{"formula": "breaking of the Ti-O bond in a cluster model of TiO2, Ti(OH)2F-OTi(OH)3, on reaction with OH⁻ in the aqueous phase", "case": "3 further explicit waters, etchant at 1 mol/L, hydrolysis", "xc": "PBE0-D3(BJ)/SMD//B3LYP-D4", "remark": "this method missed its lab check; the metal has fewer neighbors than in many solids, so may react far more easily than its film; the metal may hold too few waters; ωB97M-V's barriers on metals are below measured ones; forms with a further bridge, which can be much lower, were left out", "Gibbs energy barrier at 25 °C (largest rise from the reactants or any minimum reached first) [kJ/mol]": 47.9, "log10 of the Eyring rate per bond in s⁻¹ (25 °C, 1 mol/L of etchant)": 4.4}
{"formula": "hydrolysis of the Si–N bond in the silicon nitride cluster model Si(OH)3-NH2 by water in aqueous solution", "case": "1 further explicit water, in pure water, associative path", "xc": "r²SCAN-D4/SMD//B3LYP-D4", "remark": "this method missed its lab check; ωB97M-V's Si-N barriers are far below those from measured etch rates", "Gibbs energy barrier at 25 °C (largest rise from the reactants or any minimum reached first) [kJ/mol]": 47.7, "log10 of the Eyring rate per bond in s⁻¹ (25 °C, in pure water)": 4.4}
{"formula": "aqueous etch step in which HF plus H3O⁺ breaks the Si-O bond of Si(OH)F2-OH", "case": "3 further explicit waters, etchant at 1 mol/L, its parts already together, an alternative to the lowest path found, associative path", "xc": "r²SCAN-D4/SMD//B3LYP-D4", "remark": "this method missed its lab check", "Gibbs energy barrier at 25 °C (largest rise from the reactants or any minimum reached first) [kJ/mol]": 45.4}
{"formula": "breaking of the Si-O bond in a cluster model of SiO2, Si(OH)2F-OSi(OH)3, on reaction with H2F3⁻ in the aqueous phase", "case": "3 further explicit waters, etchant at 1 mol/L, an alternative to the lowest path found, associative path", "xc": "PBE0-D3(BJ)/SMD//B3LYP-D4", "remark": "this method missed its lab check", "Gibbs energy barrier at 25 °C (largest rise from the reactants or any minimum reached first) [kJ/mol]": 36.9}
{"formula": "the aqueous cleavage of the Si-O bond of Si(OSiH3)2F-OSiH3 (a cluster model of SiO2) by HF2⁻ with NH4⁺", "case": "3 further explicit waters, etchant at 1 mol/L, its parts already together, associative path", "xc": "PBE0-D3(BJ)/SMD//B3LYP-D4", "remark": "this method missed its lab check", "Gibbs energy barrier at 25 °C (largest rise from the reactants or any minimum reached first) [kJ/mol]": 60.4, "log10 of the Eyring rate per bond in s⁻¹ (25 °C, 1 mol/L of preassociated etchant)": 2.2}
{"formula": "the aqueous cleavage of the Si-N bond of Si(NHSiH3)3-NH2 (a cluster model of silicon nitride) by HO2⁻ (keeping its O-O bond)", "case": "3 further explicit waters, etchant at 1 mol/L, an alternative to the lowest path found, associative path", "xc": "LC-ωPBE-D3(BJ)/SMD//B3LYP-D4", "remark": "this method missed its lab check; ωB97M-V's Si-N barriers are far below those from measured etch rates", "Gibbs energy barrier at 25 °C (largest rise from the reactants or any minimum reached first) [kJ/mol]": 51.6}
{"formula": "water-induced Ge–Ge bond scission in the Ge(GeH3)2(OH)-GeH3 cluster model of germanium in aqueous solution", "case": "3 further explicit waters, in pure water, an alternative to the lowest path found, direct path with no adduct", "xc": "r²SCAN-D4/SMD//B3LYP-D4", "remark": "this method missed its lab check; the vibrations don't confirm a saddle; ωB97M-V's barriers for Ge and SiGe are far above those from measured etch rates", "Gibbs energy barrier at 25 °C (largest rise from the reactants or any minimum reached first) [kJ/mol]": 138.6}
{"formula": "the aqueous cleavage of the Si-C bond of Si(OH)F2-CH2SiH3 (a cluster model of SiC or SiCO) by acid hydrolysis with H3O⁺", "case": "3 further explicit waters, etchant at 1 mol/L, associative path", "xc": "DLPNO-CCSD(T)/CBS//B3LYP-D4 plus ωB97M-V/SMD solvation", "remark": "this method missed its lab check; probably too high, as the hydronium must stay beside the bond", "Gibbs energy barrier at 25 °C (largest rise from the reactants or any minimum reached first) [kJ/mol]": 201.1, "log10 of the Eyring rate per bond in s⁻¹ (25 °C, 1 mol/L of etchant)": -22.4}
{"formula": "Si-N hydrolysis reaction, assisted by H2PO4⁻, in aqueous etching of silicon nitride (modeled as a Si(OH)3-NH2 cluster)", "case": "3 further explicit waters, etchant at 1 mol/L, an alternative to the lowest path found, associative path", "xc": "LC-ωPBE-D3(BJ)/SMD//B3LYP-D4", "remark": "this method missed its lab check; ωB97M-V's Si-N barriers are far below those from measured etch rates", "Gibbs energy barrier at 25 °C (largest rise from the reactants or any minimum reached first) [kJ/mol]": 63.3}
{"formula": "aqueous cleavage of the Si-O bond of Si(CH3)3-OSi(OH)3 (a cluster model of a silylated oxide or low-k film) by water (helped by ethylenediamine)", "case": "3 further explicit waters, etchant at 1 mol/L, associative path", "xc": "ωB97M-V/C-PCM//B3LYP-D4", "remark": "this method missed its lab check", "Gibbs energy barrier at 25 °C (largest rise from the reactants or any minimum reached first) [kJ/mol]": 97.9, "log10 of the Eyring rate per bond in s⁻¹ (25 °C, 1 mol/L of etchant)": -4.4}
{"formula": "the aqueous cleavage of the Si-O bond of Si(OH)F2-OSiH3 (a cluster model of SiO2) by NH3", "case": "3 further explicit waters, etchant at 1 mol/L, associative path", "xc": "r²SCAN-D4/SMD//B3LYP-D4", "remark": "this method missed its lab check", "Gibbs energy barrier at 25 °C (largest rise from the reactants or any minimum reached first, even off the path) [kJ/mol]": 69.4, "log10 of the Eyring rate per bond in s⁻¹ (25 °C, 1 mol/L of etchant)": 0.6}
{"formula": "the aqueous cleavage of the Si-N bond of Si(NH2)2(OH)-NHSiH3 (a cluster model of silicon nitride) by F⁻", "case": "3 further explicit waters, etchant at 1 mol/L, associative path", "xc": "DLPNO-CCSD(T)/CBS//B3LYP-D4 plus ωB97M-V/SMD solvation", "remark": "this method missed its lab check; ωB97M-V's Si-N barriers are far below those from measured etch rates", "Gibbs energy barrier at 25 °C (largest rise from the reactants or any minimum reached first) [kJ/mol]": 75.2, "log10 of the Eyring rate per bond in s⁻¹ (25 °C, 1 mol/L of etchant)": -0.4}
{"formula": "aqueous Ga-O scission with H2SO4 as the etching species (Ga(OH)2(H2O)-OGa(OH)2(H2O) cluster for Ga2O3)", "case": "3 further explicit waters, etchant at 1 mol/L, its parts already together, a path on which the metal first binds the new group", "xc": "ωB97M-V/C-PCM//B3LYP-D4", "remark": "this method missed its lab check; the metal has fewer neighbors than in many solids, so may react far more easily than its film; the metal may hold too few waters; ωB97M-V's barriers on metals are below measured ones; forms with a further bridge, which can be much lower, were left out", "Gibbs energy barrier at 25 °C (largest rise from the reactants or any minimum reached first) [kJ/mol]": 67.3, "log10 of the Eyring rate per bond in s⁻¹ (25 °C, 1 mol/L of preassociated etchant)": 1.0}
{"formula": "Si–H bond-breaking reaction of Si(OSiH3)2(SiH3)–H, a cluster model for native SiO_x on Si, with HF2⁻(aq)", "case": "3 further explicit waters, etchant at 1 mol/L, an alternative to the lowest path found, associative path", "xc": "ωB97M-V/SMD//B3LYP-D4", "remark": "this method missed its lab check; rough, as a constrained structure stands in for a saddle", "Gibbs energy barrier at 25 °C (largest rise from the reactants or any minimum reached first) [kJ/mol]": 94.9}
{"formula": "aqueous cleavage of the Si-O bond of Si(OH)3-OC2H5 (a cluster model of deposited SiO2) by HF2⁻", "case": "3 further explicit waters, etchant at 1 mol/L, an alternative to the lowest path found, associative path", "xc": "PBE0-D3(BJ)/SMD//B3LYP-D4", "remark": "this method missed its lab check", "Gibbs energy barrier at 25 °C (largest rise from the reactants or any minimum reached first) [kJ/mol]": 52.5}
{"formula": "Si-N cleavage reaction in the SiN_x wet etch by aqueous HF (model cluster Si(NH2)3-NH2)", "case": "3 further explicit waters, etchant at 1 mol/L, associative path", "xc": "LC-ωPBE-D3(BJ)/SMD//B3LYP-D4", "remark": "this method missed its lab check; ωB97M-V's Si-N barriers are far below those from measured etch rates", "Gibbs energy barrier at 25 °C (largest rise from the reactants or any minimum reached first) [kJ/mol]": 23.4, "log10 of the Eyring rate per bond in s⁻¹ (25 °C, 1 mol/L of etchant)": 8.7}
{"formula": "Si-N cleavage reaction in the SiN_x wet etch by aqueous H2SO4 (model cluster Si(NH2)3-NH2)", "case": "3 further explicit waters, etchant at 1 mol/L, its parts already together, an alternative to the lowest path found, associative path", "xc": "ωB97M-V/SMD//B3LYP-D4", "remark": "this method missed its lab check; ωB97M-V's Si-N barriers are far below those from measured etch rates", "Gibbs energy barrier at 25 °C (largest rise from the reactants or any minimum reached first) [kJ/mol]": 36.0}
{"formula": "aqueous cleavage of the Si-O bond of Si(OH)2-O in the ring Si(OH)2O(SiH2O)3 (a cluster model of SiO2) by HF", "case": "3 further explicit waters, etchant at 1 mol/L, associative path", "xc": "ωB97M-V/C-PCM//B3LYP-D4", "remark": "this method missed its lab check", "Gibbs energy barrier at 25 °C (largest rise from the reactants or any minimum reached first) [kJ/mol]": 63.7, "log10 of the Eyring rate per bond in s⁻¹ (25 °C, 1 mol/L of etchant)": 1.6}
{"formula": "Ge–Te bond scission in GeH2(OH)-TeGeH3, a molecular model of GeTe, via acidic hydrolysis with H3O⁺ in water", "case": "3 further explicit waters, etchant at 1 mol/L, an alternative to the lowest path found, associative path", "xc": "ωB97M-V/SMD//B3LYP-D4", "remark": "this method missed its lab check; probably too high, as the hydronium must stay beside the bond", "Gibbs energy barrier at 25 °C (largest rise from the reactants or any minimum reached first) [kJ/mol]": 106.5}
{"formula": "aqueous cleavage of the Si-O bond of Si(OH)2-O in the ring Si(OH)2O(SiH2O)4 (a cluster model of SiO2) by water (helped by H3PO4)", "case": "3 further explicit waters, etchant at 1 mol/L, an alternative to the lowest path found, associative path", "xc": "r²SCAN-D4/SMD//B3LYP-D4", "remark": "this method missed its lab check", "Gibbs energy barrier at 25 °C (largest rise from the reactants or any minimum reached first) [kJ/mol]": 76.5}
{"formula": "aqueous cleavage of the Sn-O bond of Sn(CH3)(OH)2-OSn(OH)2CH3 (a cluster model of a tin-oxo resist) by water (helped by NH3)", "case": "3 further explicit waters, etchant at 1 mol/L, hydrolysis", "xc": "PBE0-D3(BJ)/SMD//B3LYP-D4", "remark": "this method missed its lab check; rough, as its top isn't a saddle; the metal has fewer neighbors than in many solids, so may react far more easily than its film; the metal may hold too few waters; ωB97M-V's barriers on metals are below measured ones; forms with a further bridge, which can be much lower, were left out", "Gibbs energy barrier at 25 °C (largest rise from the reactants or any minimum reached first) [kJ/mol]": 20.3, "log10 of the Eyring rate per bond in s⁻¹ (25 °C, 1 mol/L of etchant)": 9.2}
{"formula": "the aqueous cleavage of the Si-Si bond of Si(SiH3)(PH2)(OH)-SiH3 (a cluster model of silicon with phosphorus) by OH⁻", "case": "3 further explicit waters, etchant at 1 mol/L, associative path", "xc": "r²SCAN-D4/SMD//B3LYP-D4", "remark": "this method missed its lab check", "Gibbs energy barrier at 25 °C (largest rise from the reactants or any minimum reached first) [kJ/mol]": 61.7, "log10 of the Eyring rate per bond in s⁻¹ (25 °C, 1 mol/L of etchant)": 2.0}
{"formula": "Ge–Ge scission by HF in aqueous media (germanium modeled as the GeF3–GeH3 cluster)", "case": "3 further explicit waters, etchant at 1 mol/L, associative path", "xc": "LC-ωPBE-D3(BJ)/SMD//B3LYP-D4", "remark": "this method missed its lab check; ωB97M-V's barriers for Ge and SiGe are far above those from measured etch rates", "Gibbs energy barrier at 25 °C (largest rise from the reactants or any minimum reached first) [kJ/mol]": 188.3, "log10 of the Eyring rate per bond in s⁻¹ (25 °C, 1 mol/L of etchant)": -20.2}
{"formula": "the aqueous cleavage of the As-O bond of As(OH)2-OAs(OH)2 (a cluster model of the native oxide of a III-V compound of As) by HCl", "case": "3 further explicit waters, etchant at 1 mol/L, its parts already together, direct path with no adduct", "xc": "PBE0-D3(BJ)/SMD//B3LYP-D4", "remark": "this method missed its lab check", "Gibbs energy barrier at 25 °C (largest rise from the reactants or any minimum reached first) [kJ/mol]": 44.9, "log10 of the Eyring rate per bond in s⁻¹ (25 °C, 1 mol/L of preassociated etchant)": 4.9}